Computed values

monoclinic HfO2 (P21/c), S on O's site next to W on Hf's site, charge +1, spin 1/2, on the O site with 4 Hf at a mean 2.20 Å, about C1 symmetry, nucleus: Hf with 7 O at 2.05 to 2.24 Å, 3.42 Å from the atom with the most spin
functional: hybrid DFT (HSE06)
remark: hardly checked against measurements for such a metal; the isotropic part lacks core polarization
isotropic component of the ¹⁷⁷Hf hyperfine tensor: 23.7 MHz
axial part (A∥ − A$_{iso}$)/2 of the ¹⁷⁷Hf hyperfine tensor: 0.93 MHz